Simulation summary

rev-vdW-DF2 predicts that an ordered monolayer of the phosphonic acid C12H11O3P (R-PO(OH)2 → RPO3H* + ½ H2, R = biphenyl-4-yl) on bare RuAl(110) (remark: this kind of calculation missed its lab check; r2SCAN+rVV10's magnetism here may be an artefact) has a packing density with the lower energy per molecule (3.19 vs. 3.99) of 3.19 molecules/nm².
HISS predicts that a complex of fluorine incorporated on the carbon sublattice and the carbon vacancy in 4H-silicon carbide (on the hexagonal site of C and the quasi-cubic site of C, net spin 0 μB at charge +1 and 1 μB at charge 0, in a metastable form at charge 0) (remark: it has rearranged away from the named sites; this method missed its lab check) has a charge-state transition level (+/0) referenced to the VBM of 2.68 eV and a charge-state transition level (+/0) under the CBM of 1.00 eV.
r2SCAN molecular dynamics gives one impact of a neutral 25 eV Ar atom on GaN(0001) carrying 3 Cl per 4 outermost Ga (incident along the normal, aimed at a point 0.1 Å from the middle of the widest gap between the top atoms, on a line that passes 0.89 Å from Ga 0.1 Å below the top and 0.96 Å from N 0.7 Å below the top, slab at 0 K, depths below the host's highest atom, negative above it) (remark: one trajectory, not a mean) a projectile depth position (t = 40.8 fs) of -0.94 angstrom, a projectile depth position (t = 42.7 fs) of -0.86 angstrom, a projectile depth position (t = 77.6 fs) of -1.25 angstrom, a projectile depth position (t = 116.9 fs) of -2.51 angstrom, a projectile depth position (t = 155.8 fs) of -3.80 angstrom and a projectile depth position (t = 195.1 fs) of -5.15 angstrom.
r2SCAN+rVV10 gives the reaction Si-O + HF → Si-F + H-O of one molecule with one Si-O bond in amorphous-phase La₂Si₂O₇ (at one 1.61 Å bond picked for a low transition state, with the attacked Si bonded to 4 O, and the leaving O to 1 Si and 2 La at angles of 121° and 125° to the bond) (remark: barely checked against measurements; a learned potential made the glass; other bonds change too; probably about 0.2 eV too low, to judge by coupled cluster on molecules; the search is unsure in glasses with a metal; includes the molecule's move from another atom, where it may react more easily; next to no barrier is left with zero-point energy; the attacked bond doesn't fully break) an E_TS − E(lowest state of the molecule beside the bond) of 0.02 eV.
LAK on r2SCAN geometries gives an O atom (bonded to 2 Ga and 1 Zn at 1.84 to 1.99 Å) in In-Ga-Zn oxide (amorphous, 1:2:1 metal atomic ratio) (defect-free, quenched sample 7) (remark: such values missed their lab check; a learned potential made the glass) a nuclear quadrupole coupling constant C_Q of ¹⁷O of 5.26 MHz.
HSE06 on r2SCAN+rVV10 geometries gives monoclinic (P21/c) Hf0.5Zr0.5O2 with Pr on 6.25% of the cation sites and compensating vacancies on 1.56% of the O sites (stress-free, one quasi-random Hf15Zr15Pr2O63 cell) (remark: not checked against measurements) an energy relative to the polar orthorhombic Pca2_1 phase of -43.1 meV per formula unit.
r2SCAN predicts that a free-standing 1.9 nm thick (10-10) film of Pt2Al3 [P-3m1] (16 atomic layers, both faces Al-terminated, 300 K, current along [1-210], by projection on atomic spheres) has a fraction of the ballistic conductance carried by layer 1 from the top (Al) of 1.8 %, a ballistic conductance projected onto layer 2 from the top (Al + Pt), normalized to the total of 7.1 %, a ballistic conductance projected onto layer 3 from the top (Al + Pt), normalized to the total of 8.0 %, a fraction of the ballistic conductance carried by layer 4 from the top (Al) of 1.0 %, a ballistic conductance projected onto layer 5 from the top (Al + Pt), normalized to the total of 10.2 % and a ballistic conductance projected onto layer 6 from the top (Al + Pt), normalized to the total of 10.7 %.
B3LYP-D4/C-PCM gives the first transition state in the aqueous cleavage of the Si-N bond of Si(OSiH3)(NH2)2-NHSiH3 (a cluster model of silicon oxynitride) by H2PO4⁻ (3 further explicit waters, etchant at 1 mol/L, associative path; at this point: Si-O forms) a Si–N_LG distance (LG: leaving group) of 1.699 angstrom, an absolute value of the imaginary frequency of 48 cm-1, a length of the forming Si–O bond of 2.716 angstrom and an entering group–reaction centre–leaving group angle of 74 °.
harmonic transition-state theory on optB88-vdW//rev-vdW-DF2 gives SiBr₂CH₃* → CH₃* + SiBr₂* on the Si-terminated HfSi(210) surface (b < c < a) (remark: the same calculation in rev-vdW-DF2 missed its lab check on barriers) a log10 of the forward rate coefficient in s⁻¹ at 200 °C of -1.5, a log10 of the forward rate coefficient in s⁻¹ at 300 °C of 1.0, a log10 of the forward rate coefficient in s⁻¹ at 400 °C of 2.8 and a log₁₀(k_−1/s⁻¹), reverse step, per site with θ = 1 for each reacting adsorbate, T = 300 °C of 8.6.
r2SCAN+rVV10 gives a parallel bilayer of CdCl2 on SnSe2 in AbC BcA stacking (sites lettered from the bottom, anions in capitals, strained to a common lattice) (remark: not checked against measurements) a VB maximum at 0.25 of the Γ-to-M segment (upper vacuum level set to zero) of -6.287 eV, a layer 1 character of the valence-band maximum (bottom layer = 1) of 100 %, a layer 2 character of the valence-band maximum (bottom layer = 1) of 0.00 %, a M-valley conduction band edge E_c relative to the vacuum level on the upper side of -5.202 eV, a layer-resolved CBM weight (layer 1, numbered bottom to top) of 99 % and a layer-resolved CBM weight (layer 2, numbered bottom to top) of 1 %.
LAK on r2SCAN geometries gives an O atom (bonded to 2 In and 1 Ga; 3.17 Å from the defect) at an O vacancy holding one H (charge +1; as H on metal; the missing O was bonded to 1 In and 2 Ga; nearest metals Ga at 1.6 Å, In at 2.2 Å, Ga at 2.8 Å, In at 3.4 Å and Ga at 3.6 Å) in amorphous In-Ga oxide (In:Ga = 1:1) (remark: such values missed their lab check; a learned potential made the glass; includes a lasting rearrangement of the glass) a nuclear quadrupole coupling constant C_Q of ¹⁷O of 4.88 MHz.
ωB97X-D3(BJ) predicts that the transition state of the gas-phase ligand exchange MoO(CH3)Cl3 + Al(CH3)3 → MoO(CH3)2Cl2 + Al(CH3)2Cl (singlet path) has a length of the forming Al–Cl bond of 2.16 angstrom and a Mayer bond index for the forming Al-Cl bond of 0.87.
DD-r2SCAN gives a complex of fluorine incorporated on the oxygen sublattice and hydrogen in an interstitial position in α-alumina (net spin 1 μB at charge +1 and 0 μB at charge 0) (remark: one charge is never the lowest (negative U); such values missed their lab check) a lattice relaxation energy in charge state +1, starting from the relaxed structure of charge state 0 of 3.26 eV and a lattice relaxation energy in charge state 0, starting from the relaxed structure of charge state +1 of 2.87 eV.
LAK ΔSCF on r2SCAN geometries predicts that a Ga atom (neighbours O at 1.80, 1.84, 1.85 and 1.91 Å; nearest metal In at 3.11 Å; 3.76 Å from the defect) at interstitial H (charge +1; as a hydroxyl; nearest metals Ga at 2.4 Å, Ga at 2.6 Å, In at 2.8 Å, In at 3.1 Å and Zn at 3.3 Å) in a-InGaZnO₄ (low density, 5.24 g/cc) (remark: not checked against measurements; a learned potential made the glass; includes a lasting rearrangement of the glass; without the cell's charged background, about 0.2 eV higher per unit of positive charge) has an E_B(Ga 2p) − ⟨E_B(Ga 2p, defect-free film)⟩ of 0.31 eV.
r2SCAN predicts that an O atom (bonded to 2 In, 1 Ga and 1 Zn; 3.21 Å from the defect) at an O vacancy with one H 2.3 Å away (charge -1; as H on metal; the missing O was bonded to 2 In and 1 Zn; the metals nearest to the vacant site are In at 1.6 Å, In at 1.8 Å, Zn at 2.3 Å, Zn at 2.8 Å and Zn at 3.3 Å) in In-Ga-Zn oxide (amorphous, 2:1:2 metal atomic ratio) (remark: such values missed their lab check; a learned potential made the glass; metals trap two of the electrons, and in HSE06 such forms are almost never as stable as charge +1) has a nuclear quadrupole coupling constant C_Q of ¹⁷O of 3.05 MHz and a quadrupolar asymmetry of 0.27.
r2SCAN+rVV10 gives a surface O atom (bonded to Si, and to Zr of the adsorbate; 0.3 Å below the adsorbate-free surface's top heavy atom) beside the adsorbed product of the step O-Zr(NEtMe)3* + NH3 → O-Zr(NH2)(NEtMe)2* + HNEtMe (earlier: Zr(NEtMe)4 binds at O-H and loses NEtMe as HNEtMe) on α-cristobalite SiO2(101) with 4.9 single silanols per nm² (coverage 0.61 per nm²) (remark: the product may have lower forms) a d_O-Si of 1.59 angstrom and a bond length between surface O and adsorbate Zr of 2.00 angstrom.
r2SCAN+rVV10 on rev-vdW-DF2 geometries predicts that an ordered monolayer of the phosphonic acid C6H2F5O3P (R-PO(OH)2 → RPO3H* + ½ H2, R = pentafluorophenyl) on pristine Ir(111) (2.62 molecules per nm², 1 per cell) (remark: this kind of calculation missed its lab check; such changes were mostly too negative) has a coating-induced work function change of -0.69 eV.
LAK on r2SCAN geometries predicts that an In atom (bonded to 5 O; 2.69 Å from the defect) at an O vacancy holding two H (charge +2; as one H on metal and a hydroxyl; the missing O was bonded to 2 In and 1 Zn; nearest metals Zn at 1.9 Å, In at 2.3 Å, In at 2.5 Å, Zn at 2.7 Å and In at 3.4 Å) in amorphous In-Zn oxide (In:Zn = 5:1) (remark: such values missed their lab check, which had only other elements; a learned potential made the glass) has a C_Q(¹¹⁵In) of 294 MHz.
HSE06 on r2SCAN geometries predicts that an O atom (of a hydroxyl; neighbours In at 2.22 Å (which has 6 O), In at 2.26 Å (6 O), Zn at 2.29 Å (5 O); H at 0.973 Å; 0.97 Å from the defect) at interstitial H (charge +1; as a hydroxyl; nearest metals Zn at 2.3 Å, Zn at 2.5 Å, In at 2.7 Å, In at 2.7 Å and In at 2.7 Å) in amorphous InZnO_x (In/Zn = 1/2) (remark: such values missed their lab check; a learned potential made the glass) has a nuclear quadrupole coupling constant C_Q of ¹⁷O of -6.17 MHz and a quadrupolar asymmetry of 0.80.
HSE06 gives tungsten incorporated on the carbon sublattice in Si₂CN₄ (silicon carbodiimide nitride) [#41] (remark: spin-orbit coupling matters here, and is left out; less sure for a partly filled d or f shell; a charge may not be stable; the carriers may be the host's own; the host's gap may be too narrow) a charge-state transition level (3-/4-) referenced to the VBM of 5.68 eV and a charge-state transition level (3-/4-) under the CBM of 0.10 eV.
r2SCAN+rVV10 predicts that a ferroelectric Pca2_1 Hf₀.₅Zr₀.₅O₂(001) film sandwiched between W(110) electrodes under short-circuit conditions (8 cation planes thick, ordered alloy, bcc W strained to fit the film, abrupt single-domain model, polarization counted from cubic fluorite, polarized from bottom to top, with one added H atom between cation planes 1 and 2 from the bottom, one per 79 Å², neutral cell, planes counted from the interface that the polarization points away from) (remark: not checked against measurements) has a mean net Bader charge on the cations of cation layer 7 of 2.66 e and a mean net Bader charge on the cations of cation layer 8 of 2.28 e.
rev-vdW-DF2//r2SCAN+rVV10 predicts that the etch step SF4(g) → F (on 1 Ni) + SF3 (on 2 Ni and 1 O), with the surface's Ni-O parted (SF4 breaking its S-F bond) on unpassivated NiO(100) surface (1.38 nm² cell) (remark: not checked against measurements; no Hubbard U; the path starts from an adduct; the saddle covers only a later part of the step) has an activation energy E_a, referenced to the adsorbed state of 0.39 eV, a transition-state energy relative to the separated reactants of -0.45 eV and a highest overall barrier between any state and a later state on the energy profile of 0.39 eV.
harmonic transition-state theory on r2SCAN+rVV10//rev-vdW-DF2 predicts that AlH(CH₃)₂* → Al(CH₃)₂* + H* on Al/Sc-terminated Al₃Sc(111) with 8.6 preadsorbed CH₃ per nm² (1.16 nm² cell) (remark: the same calculation in rev-vdW-DF2 missed its lab check on clean surfaces' barriers) has a log10 of the forward rate coefficient in s⁻¹ at 200 °C of 2.8, a log10 of the forward rate coefficient in s⁻¹ at 300 °C of 4.3, a log10 of the forward rate coefficient in s⁻¹ at 400 °C of 5.4, a log₁₀(k_−1/s⁻¹), reverse step, per site with θ = 1 for each reacting adsorbate, T = 300 °C of 5.0 and a log10(reaction probability per collision from the gas) at 300 °C, site blocking by the layer ignored of -7.7.
HSE06 predicts that a complex of carbon incorporated on the oxygen sublattice and hafnium incorporated on the zirconium sublattice in baddeleyite (zirconia) (charge +3, spin 1/2, on the O site with 3 Zr at a mean 2.09 Å, about C1 symmetry, nucleus: O with 1 C at 1.38 Å and 2 Zr at 2.21 to 2.22 Å, 1.38 Å from the atom with the most spin) has a local p-channel spin population (PAW-sphere projection) of 0.077 electrons.
r2SCAN + T-matrix gives iron in an interstitial position in beta-gallium oxide [#12] (charge +3, 5 unpaired electrons) (remark: not checked against measurements; the defect's scattering is probably a little low; a charged defect's resonance can depend on the cell's size; leaves out scattering by the defect's spin or reorientation) a frequency of the lowest phonon-scattering resonance, sharp or broad, determined from scattering phase shifts of 2.2 THz.
LAK on r2SCAN geometries gives an O atom (bonded to 3 Ga; 2.70 Å from the defect) at interstitial H (charge -1; as H on metal; nearest metals Ga at 1.8 Å, In at 2.1 Å, Ga at 2.5 Å, Zn at 2.6 Å and Ga at 2.6 Å) in In-Ga-Zn oxide (amorphous, 1:3:2 metal atomic ratio) (remark: such values missed their lab check; a learned potential made the glass; usually not the lowest form at this charge) a nuclear quadrupole coupling constant C_Q of ¹⁷O of 5.56 MHz.
transition-state theory on PBEsol with r2SCAN+rVV10's prefactor gives a single Ru adatom on Cu(111) with Sb in a quarter of its top layer (remark: not checked against measurements; the adatom is metastable, as it's lower once it enters or rearranges the surface; the added element's arrangement is assumed) a single-path hopping rate in the most favourable direction at 25 °C of 480000 s⁻¹, a single-path hopping rate in the most favourable direction at 100 °C of 1.1e+07 s⁻¹, a single-path hopping rate in the most favourable direction at 250 °C of 3.7e+08 s⁻¹ and a single-path hopping rate in the most favourable direction at 400 °C of 2.6e+09 s⁻¹.
binary-encounter-Bethe (BEB) theory on Hartree-Fock orbitals with an ωB97M-V threshold gives gaseous CBrI2 (name: bromodiiodomethyl radical) (remark: this method missed its lab check) a maximum total EI cross section of 15.7 Å².
PBEsol predicts that GB diffusion of Cu in the Σ5 (310)[001] symmetric tilt GB of fcc Al (remark: the same calculation in r2SCAN missed its lab check) has a total activation energy for diffusion along [001] of 0.64 eV, a total activation energy for diffusion along [1-30] of 1.26 eV, a minimum activation energy over directions, referenced to bulk diffusion of -0.69 eV and a lowest grain-boundary diffusion activation energy relative to bulk, including the segregation energy of -1.18 eV.
HISS gives the sulfur vacancy in zinc-blende ZnS [#216] (net spin 1 μB at charge -1 and 0 μB at charge -2) (remark: this method missed its lab check) a charge-state transition level (-/2-) referenced to the VBM of 3.47 eV and a charge-state transition level (-/2-) under the CBM of 0.45 eV.
r2SCAN predicts that Sn on As's site in zinc-blende GaAs [F-43m] (net spin 1 μB at charge 0 and 0 μB at charge -1) (remark: depends on the cell's size; such barriers missed their lab check, and real ones can be far lower) has an E_b (Marcus), electron capture, q = 0 of 2.02 eV and a nonradiative hole capture barrier in the Marcus approximation, charge state -1 before capture of 0.02 eV.
HSE06 on r2SCAN geometries predicts that an O atom (bonded to 1 Ga and 3 Zn; 3.00 Å from the defect) at an O vacancy (charge 0; the missing O was bonded to 2 In and 1 Ga; nearest metals In at 1.6 Å, Ga at 1.7 Å, In at 2.4 Å, Zn at 3.3 Å and In at 3.6 Å) in In-Ga-Zn oxide (amorphous, 5:1:6 metal atomic ratio) (remark: such values missed their lab check; a learned potential made the glass; it may ionize in a larger cell; the sign means little, as η is near 1) has a nuclear quadrupole coupling constant C_Q of ¹⁷O of 2.55 MHz.